Calculated properties

With MS1, we obtain for ordered MoS<sub>0.5</sub>Te<sub>1.5</sub> (space group P3m1) (P3m1 chemical order, 18% hetero-pairs) (remark: doubtful: it includes the strain energy of another functional's geometry) an E<sub>rel</sub> (reference: P3m1 ordering, 22% unlike pairs) of 0.092 meV per atom.